First-principles data

1. SiO2 on Si0.75Ge0.25(001) strained to Si, Si dangling bond (backed by two Si and one Ge, a model of the Pb1 centre) near the interface, 1.0 Å into the Si0.75Ge0.25 from interface 1, total charge 0, reaction: Si-H + HF → Si-F + H2: HSE06 + transition-state theory with a kT/h prefactor (remark: one path at one site in one model; the reactants have a lower arrangement; not checked against measurements) log10 of the zero-point-corrected forward rate per second (at 125 °C) -6.4, log10 of the zero-point-corrected forward rate per second (at 400 °C) 1.7
2. an O vacancy near the interface of amorphous ZrO2 on amorphous SiO2, 2.7 Å into the amorphous ZrO2 from interface 1, total charge +1, reaction: H in the O vacancy → the vacancy + H on a nearby anion: HSE06 + transition-state theory with a kT/h prefactor (remark: one path at one site in one model; not checked against measurements) log10 of the zero-point-corrected forward rate per second (at 125 °C) -23.2, log10 of the zero-point-corrected forward rate per second (at 400 °C) -8.2
3. Si$_{4}$O$_{5}$N$_{2}$ layer on Si(001), Si dangling bond (backed by three Si, a model of the Pb1 centre) near the interface, 1.0 Å into the Si from interface 2, total charge 0, reaction: Si-H + HF → Si-F + H2: r2SCAN+rVV10 + transition-state theory with a kT/h prefactor (remark: one path at one site in one model; not checked against measurements) log10 of the zero-point-corrected forward rate per second (at 125 °C) -2.4, log10 of the zero-point-corrected forward rate per second (at 400 °C) 4.1, log10 of the zero-point-corrected reverse rate per second (at 125 °C) -9.7, log10 of the zero-point-corrected reverse rate per second (at 400 °C) -0.2
4. Si dangling bond (backed by two Si and one O) near the interface of SiO2 on Si(001) (model 3), 0.7 Å into the Si from interface 2, total charge 0, reaction: Si-H → H in one of that atom's back bonds: HISS + transition-state theory with a kT/h prefactor (remark: one path at one site in one model; the same calculation in HSE06 missed its lab check) log10 of the zero-point-corrected forward rate per second (at 125 °C) -14.1, log10 of the zero-point-corrected forward rate per second (at 400 °C) -2.8